Calculations on a neutral Mg vacancy in MgCoB (space group P4/nmm) (24-atom cell, from the pure elements) with r²SCAN+rVV10 yield an E_f of 1.72 eV.

Calculations on the neutral oxygen vacancy (V_O) (next to 1 Ge, 1 Hf and 1 Si) in Hf2GeSiO8 (space group Cmmm) (24-atom cell, from the pure elements) with r²SCAN+D3(BJ)-ATM yield an E_f of 4.13 eV.

Calculations on TaWSi4 (space group P4/mmm) with r²SCAN+SOC yield a D(E) averaged from about 0.2 eV below to about 0.2 eV above E_F of 0.194 states/eV per atom.

With rev-vdW-DF2, we obtain for a nanosheet of SnInSbTe4 (space group R3m) (1 layer) a mean nearest-neighbour distance of 3.036 Å, a thickness d from the bottommost to the topmost atom of 10.91 Å and a unit-cell edge length a of 4.335 Å.

With DFT-PBEsol, we obtain for the (11-20) surface of NdAlH6 (space group R-3m) (6.3 Å film) a maximum local spin moment of 2.882 μ_B.

Calculations on HfZrO4 (space group I41/a) with DFT-HSE06 yield an energy relative to the composition-weighted average of HfO2 and ZrO2 in their P42/nmc forms of 0.764 meV per atom.

Calculations on BaSr2Ag3O6 (space group C2/m) with DFT-PBEsol (remark: doubtful: it relaxed to a cell whose proportions differ from the given one's by over 8%) yield an enthalpy of formation of -1.53 eV atom⁻¹.

Calculations on a nanosheet of Sc2BiSbTe6 (space group Pm) (1 layer) with rVV10 (remark: doubtful) yield a VBM depth below vacuum of 4.83 eV.

With DFT-r2SCAN, we obtain for a germanium substitutional on aluminum (Ge_Al) in FeGa4Al (space group I4/mcm) (1 in 4) (remark: doubtful: it includes the strain energy of another functional's geometry) a substitution energy E_sub of 0.55 eV.

Calculations on CdZn3S2Se2 (space group Cm) with r²SCAN+D4 yield an enthalpy of formation of -0.89 eV atom⁻¹.

With DFT-HSE06, we obtain for the (110) surface of HfZrAuAg (space group P4mm) (7.3 Å film) (remark: doubtful: it includes the strain energy of another functional's geometry) a surface energy γ of 1.67 J/m².

With DFT-HSE06, we obtain for the (0001) surface of Rh2In3 (space group P-3m1) (10.9 Å film) (remark: doubtful) a workfunction of 4.26 eV.